DFT results

r²SCAN+rVV10 predicts that Tl$_4$InBr$_7$ in C2/m, no. 12 has a n(Tl 6s) per atom summed over filled states of 2.0, a DOS-weighted average of E − E$_{VBM}$ over occupied Tl 6s states of -3.48 eV, a n(Tl 6p) per atom summed over filled states of 0.8, a n(In 5s) per atom summed over filled states of 0.9, a DOS-weighted average of E − E$_{VBM}$ over occupied In 5s states of -6.20 eV and a n(In 5p) per atom summed over filled states of 1.5.

r²SCAN predicts that AgCuZrSe$_3$ in Cmcm, no. 63 has a nearest-neighbour Cu–Se distance of 2.40 Å, a nearest-neighbour Zr–Se distance of 2.69 Å and a nearest-neighbour Ag–Se distance of 2.94 Å.

r²SCAN predicts that SrIr$_2$Al$_5$ in Immm, no. 71 has an elastic stiffness constant C$_{11}$ of 91.5 GPa, an elastic stiffness constant C$_{12}$ of 43.2 GPa, an elastic stiffness constant C$_{13}$ of 24.0 GPa, an elastic stiffness constant C$_{22}$ of 163 GPa, an elastic stiffness constant C$_{23}$ of 55.5 GPa and an elastic stiffness constant C$_{33}$ of 118 GPa.

r²SCAN+U predicts that Y$_2$CuGe$_4$O$_{12}$ in P$\bar{1}$, no. 2 has a formation energy from the elements of -2.38 eV atom⁻¹.